Simulation summary

- Sc₂SiGeO₇ [P2₁]: AM05 (remark: doubtful: it includes the strain energy of another functional's geometry) mixing enthalpy with respect to P21/c Sc₂Si₂O₇ and P21/c Sc₂Ge₂O₇ 6.427 meV/atom